Calculations on La₃Ta₂O₂N₅ in I4/mmm, tetragonal with DFT (r2SCAN) yield a bulk modulus of 204 GPa.

Calculations on AgHg₂Br₅ in Cm, monoclinic with r2SCAN+rVV10 yield an electrons per atom (filled shells, Ag 4d) of 9.9, a band centre from the valence band top (filled shells, Ag 4d) of -2.33 eV, an electrons per atom (filled shells, Hg 5d) of 10, a band centre from the valence band top (filled shells, Hg 5d) of -6.36 eV, an electrons per atom (filled shells, Br 4p) of 5.5 and a band centre from the valence band top (filled shells, Br 4p) of -2.33 eV.

With DFT (r2SCAN), we obtain for Zn₂OSe in I4̄2d, tetragonal a bulk modulus of 98 GPa.

With DFT (r2SCAN), we obtain for HfZrCO in R3m, rhombohedral an interband ε2 (0.5 eV) of 96, an interband ε2 (0.75 eV) of 30, an interband ε2 (1 eV) of 9.6, an interband ε2 (1.25 eV) of 4.9, an interband ε2 (1.5 eV) of 4.6 and an interband ε2 (2 eV) of 9.0.

With DFT (r2SCAN), we obtain for Pd₄CuInP in P4/mmm, tetragonal a mean interband ε2 from 800 to 2500 nm of 31.

Calculations on In₂GeTe₆ in C2/c, monoclinic with r2SCAN+rVV10 yield a shear modulus of 10.2 GPa, a Young's modulus of 25.1 GPa, a Poisson ratio of 0.23, a density of 5.23 g/cm³, a hydrostatic bulk modulus of 10.4 GPa and a universal anisotropy index of 3.4.

With r2SCAN+rVV10 shifted to the HSE06 gap, we obtain for Cs₄ZnO₃ in P2₁/c, monoclinic an onset of direct absorption at 1 per μm of 3.44 eV, a calculated onset above band gap of 0.20 eV, an onset of direct absorption at 10 per μm of 4.12 eV, a direct absorption at 589 nm of 0.00 per μm and an efficiency of an ideal solar cell 0.5 μm thick by direct absorption of 1.5 %.

With DFT (r2SCAN), we obtain for V₂W₅ in C2/m, monoclinic a colour CIELAB (L*) of 79, a colour CIELAB (a*) of 2, a colour CIELAB (b*) of 1 and a colour CIELAB (C*) of 2.

With DFT (r2SCAN), we obtain for Bi₂CmO₄I in P4/mmm, tetragonal an electrons per atom (filled shells, Cm 5f) of 7.1, a band centre from the valence band top (filled shells, Cm 5f) of -1.22 eV, an electrons per atom (filled shells, O 2p) of 4.9, a band centre from the valence band top (filled shells, O 2p) of -3.30 eV, an electrons per atom (filled shells, I 5p) of 5.5 and a band centre from the valence band top (filled shells, I 5p) of -2.05 eV.

Calculations on Ni3Cu2Zn4 in C2/m with DFT (r2SCAN) yield a reflectance (450 nm) of 47 %, a reflectance (550 nm) of 55 %, a reflectance (633 nm) of 62 % and a reflectance (650 nm) of 63 %.

Calculations on Ni₆GaSe₂ in I4mm, tetragonal with DFT (r2SCAN) yield an electrons per atom (filled shells, Ni 3d) of 8.9, a band centre from the Fermi level (filled shells, Ni 3d) of -1.95 eV, an electrons per atom (filled shells, Ga 4s) of 1.3, a band centre from the Fermi level (filled shells, Ga 4s) of -7.77 eV, an electrons per atom (filled shells, Ga 4p) of 2.6 and a band centre from the Fermi level (filled shells, Ga 4p) of -4.26 eV.

With DFT (r2SCAN), we obtain for La₂Zn₂Al in C2/m, monoclinic a colour CIELAB (L*) of 82, a colour CIELAB (a*) of -1, a colour CIELAB (b*) of 1 and a colour CIELAB (C*) of 2.

Calculations on AgGaTeS in I212121 with r2SCAN+rVV10 shifted to the HSE06 gap yield a refractive index at long wavelengths of 2.76, an electronic permittivity of 7.61, a refractive index at 589 nm of 3.11, a birefringence at long wavelengths of 0.042, a birefringence at 589 nm of 0.124 and an onset of direct absorption at 1 per μm of 1.75 eV.

Calculations on IrZn₅ in Cmmm, orthorhombic with DFT (r2SCAN) yield a reflectance (450 nm) of 53 %, a reflectance (550 nm) of 55 %, a reflectance (633 nm) of 59 % and a reflectance (650 nm) of 60 %.

With DFT (r2SCAN), we obtain for Zr₄AlC₂Se in P6̄m2, hexagonal a bulk modulus of 142 GPa.

Calculations on YRu₄P₃ in P4/mmm, tetragonal with DFT (r2SCAN) yield an interband ε2 (0.5 eV) of 78, an interband ε2 (0.75 eV) of 49, an interband ε2 (1 eV) of 26, an interband ε2 (1.25 eV) of 14, an interband ε2 (1.5 eV) of 12 and an interband ε2 (2 eV) of 13.

Calculations on Cs₃RbMn₂Cl₈ in P3̄m1, trigonal with r2SCAN+U+rVV10 yield a volume of 34.9 Å³/atom.

With DFT (r2SCAN), we obtain for Ca₃Ag₂Ge₄ in C2/m, monoclinic a unscreened plasma energy of free electrons of 3.39 eV, a least unscreened plasma energy over polarisations of 2.10 eV, a lowest plasmon of 13.22 eV, a sunlight absorbed by an opaque piece of 53 %, a daylight through a 10 nm film of 37 % and a width of hyperbolic range of 0.00 eV.

With DFT (r2SCAN), we obtain for YFe₄B₄ in P4₂/n, tetragonal a plasma frequency of 1.18 eV, a rms Fermi velocity of 1.24 ×10⁵ m/s, a resistivity times mean free path of 46.9 ×10⁻¹⁶ Ω m², a lowest plasma frequency of 1.12 eV, a highest plasma frequency of 1.31 eV and a resistivity times mean free path along best axis of 42.2 ×10⁻¹⁶ Ω m².

Calculations on Ti₄IrC₂ in Cmcm, orthorhombic with DFT (r2SCAN) yield a states at the Fermi level of 0.35 per eV per atom.

With DFT (r2SCAN), we obtain for CsCl-type YbIr a bulk modulus of 135 GPa.

Calculations on Ho₄Sb₃ in I4̄3d, cubic with r2SCAN+rVV10 yield a states at the Fermi level of 0.90 per eV per atom.

With r2SCAN+rVV10, we obtain for C₁₂H₁₈Cl₄N₂OZn in P1̄, triclinic a calculated least direct gap of 4.65 eV.

With DFT (r2SCAN), we obtain for ZnAl₄O₇ in C2/c, monoclinic a mean Bader basin volume (Zn) of 10.1 Å³, a mean Bader basin volume (Al) of 3.5 Å³ and a mean Bader basin volume (O) of 16.0 Å³.

With DFT (r2SCAN), we obtain for Sr₂Ca₄As₃F₂ in I4/mmm, tetragonal a mean Bader charge (Sr) of 1.42 e, a mean Bader charge (Ca) of 1.39 e, a mean Bader charge (As) of -2.20 e and a mean Bader charge (F) of -0.91 e.

Calculations on CaMg₂Ag in P4/nmm, tetragonal with DFT (r2SCAN) yield a resistivity times mean free path along worst axis of 12.9 ×10⁻¹⁶ Ω m².

Calculations on CuZrNS in R-3m with DFT (r2SCAN) yield a calculated band gap of 0.77 eV.

Calculations on WMo₃ in Cmmm, orthorhombic with DFT (r2SCAN) yield a states at the Fermi level per eV per atom of its element (W 5d) of 0.37 and a states at the Fermi level per eV per atom of its element (Mo 4d) of 0.47.

Calculations on Sc₃AlO₆ in Cmc2₁, orthorhombic with DFT (r2SCAN) yield an electrons per atom (filled shells, Sc 3d) of 1.2, a band centre from the valence band top (filled shells, Sc 3d) of -2.41 eV, an electrons per atom (filled shells, Al 3p) of 0.7, a band centre from the valence band top (filled shells, Al 3p) of -3.27 eV, an electrons per atom (filled shells, O 2p) of 5.0 and a band centre from the valence band top (filled shells, O 2p) of -2.01 eV.

With DFT (r2SCAN), we obtain for La₃RuTl in P6₃/m, hexagonal a permittivity at 633 nm (ε1) of -3.8 and a permittivity at 633 nm (ε2) of 17.

Calculations on KCaCoH₆ in F4̄3m, cubic with r2SCAN shifted to the HSE06 gap yield a refractive index at long wavelengths of 1.81, an electronic permittivity of 3.27, a refractive index at 589 nm of 1.84, a Abbe number of 34, an onset of direct absorption at 1 per μm of 4.65 eV and a calculated onset above band gap of 0.28 eV.

With DFT (r2SCAN), we obtain for BaSr2Ag2Sn2 in R-3m a permittivity at 633 nm (ε1) of 6.7 and a permittivity at 633 nm (ε2) of 18.